Simulation summary

## Se$_{4}$TeZn in P2/c, No. 13
GGA-PBEsol results
theoretical bandgap energy: 0.00 eV

## GeSi$_{3}$Ti$_{3}$Zr in Pm, No. 6, +1.8% [100]/[010] shear strain
HSE results
theoretical bandgap energy: 0.00 eV

## FeZn$_{2}$ in Pnma, No. 62
PBEsol+DMFT results
theoretical bandgap energy: 0.00 eV

## Cd$_{3}$Mg$_{2}$S$_{4}$Te in R3m, No. 160
DFT-LDA results
theoretical bandgap energy: 0.33 eV

## Au$_{5}$La in P6/mmm, No. 191
HSE results
theoretical bandgap energy: 0.00 eV

## Fe4MnPd3 in P4/mmm
HSE results
theoretical bandgap energy: 0.00 eV

## ZnS (zinc sulfide) in P3m1, No. 156, -2% (10$\bar{1}$0) biaxial strain
HSE results
theoretical bandgap energy: 3.45 eV
expt.: unstrained ZnS (phase not stated): band gap 3.8 eV (direct)

## HfMo$_{2}$Si$_{2}$Zr in Pmn2$_{1}$, No. 31
HSE results
theoretical bandgap energy: 0.00 eV

## Ba$_{3}$MnO$_{6}$Sb$_{2}$ in P$\bar{3}$m1, No. 164
PBEsol+DMFT results
theoretical bandgap energy: 0.00 eV

## Cu$_{2}$HfTe$_{3}$ in C2/m, No. 12
HSE results
theoretical bandgap energy: 0.69 eV

## SeSiSr$_{3}$ in Imma, No. 74
PBE0 results
theoretical bandgap energy: 1.22 eV

## C$_{5}$H$_{5}$BO$_{4}$ in P2$_{1}$/c, No. 14, -1.2% (001) biaxial strain
HSE06+D3(BJ) results
theoretical bandgap energy: 3.65 eV

## Ag$_{2}$CaPbSSe$_{3}$ in P1, No. 1, pressure: 0.5 GPa
HSE results
theoretical bandgap energy: 0.00 eV

## MgPb$_{3}$Se$_{6}$Sn$_{2}$ in P3m1, No. 156, under uniaxial strain of +2% in the [11$\bar{2}$0] direction
HSE results
theoretical bandgap energy: 0.34 eV

## SrMnSeO6 in P312, on the lattice of SrMnSO6
evGW0@r2SCAN results
theoretical bandgap energy: 3.72 eV

## CGe$_{2}$Si$_{5}$ in P3m1, No. 156
M11-L results
theoretical bandgap energy: 0.00 eV

## Nb2CS2 in R-3m, -1.6% uniaxial strain along [11-20]
PBEsol+DMFT results
theoretical bandgap energy: 0.00 eV
expt.: unstrained Nb2CS2 (MXene): band gap 0 eV (a metal, no gap)

## Cu$_{3}$SbTe$_{4}$ in Fmm2, No. 42, I$\bar{4}$2m-ordered
GGA-PBEsol results
theoretical bandgap energy: 0.00 eV

## C$_{7}$H$_{7}$N$_{5}$O$_{2}$S in P$\bar{1}$, No. 2, pressure: 1.5 GPa
HSEsol results
theoretical bandgap energy: 4.66 eV

## Mg$_{3}$Ti$_{5}$ in Cmmm, No. 65
HISS+SOC results
theoretical bandgap energy: 0.00 eV

## Br$_{2}$CrFGa in P4/mmm, No. 123, ↑↓↑↓ spin stacking of (110) planes
HSE results
remark: doubtful
theoretical bandgap energy: 1.69 eV

## L12 Co$_{3}$Ti, under biaxial strain of +3% in the (110) plane, other dimensions fixed
LDA+SOC results
theoretical bandgap energy: 0.00 eV

## SiS$_{2}$ (silicon disulfide) in I4/mcm, No. 140
HSE06+D3(BJ) results
theoretical bandgap energy: 3.85 eV

## InAl2As2Sb in Cm, on the lattice of InAl2P2Sb
HSE results
theoretical bandgap energy: 1.67 eV